Calculated properties

r2SCAN+U gives Fe₈CoZn₃O₁₆ [R3m] a compression modulus of 185 GPa. r2SCAN gives ZnLa₂O₄ [Cmce] a compression modulus of 135 GPa. r2SCAN+rVV10 predicts that SnNa₃F₇ [Imma] has a compression modulus of 25 GPa. r2SCAN+U gives erbium ferroborate [R32] a compression modulus of 184 GPa. r2SCAN predicts that CoMo₃B₃ [Cmcm] has a compression modulus of 327 GPa. r2SCAN+rVV10 predicts that trinickel tetrasulfide [Fd3̄m] has a compression modulus of 111 GPa. r2SCAN gives W₃Ta₂HfN₃ [Pmmn] a compression modulus of 320 GPa. r2SCAN predicts that Ru₃Ta₅ [Cmmm] has a compression modulus of 256 GPa. r2SCAN+rVV10 predicts that K2As [R-3m] has a compression modulus of 20 GPa. r2SCAN predicts that PZT 80/20 [Cm] has a compression modulus of 125 GPa. r2SCAN predicts that SrCaSn2 [Pmma] has a compression modulus of 38 GPa. r2SCAN gives Mg2Zr2Ti [I4/mmm] a compression modulus of 67 GPa.